| Crystal | Space group | System | Method | Remark | Work function [eV] |
|---|---|---|---|---|---|
| Ba2N2At | C2/c | (010) facet, 6.6 Å slab | r²SCAN | - | 2.0 |
| RhPt2Zn | R-3m | (10-10) facet, 7.9 Å slab | r²SCAN | - | 5.0 |
| Sc2RhZn | Fm-3m | (110) facet, 6.9 Å slab | r²SCAN+rVV10 | - | 3.7 |
| TaMo6 | I4/mmm | (100) surface, 7.9 Å film | HISS | - | 3.8 |
| MgPtPdAl | F-43m | (110) facet, 4.4 Å slab | r²SCAN | - | 4.2 |
| Au3Cu2Ge | P4/mmm | (110) facet, 4.4 Å slab | r²SCAN+SOC | - | 4.7 |
| ScNiAl2 | Cmcm | (001) surface, 10.0 Å film | HSE06 | - | 4.0 |
| Hf4MnFe3 | P4/mmm | (110) facet, 8.8 Å slab | r²SCAN | doubtful | 4.5 |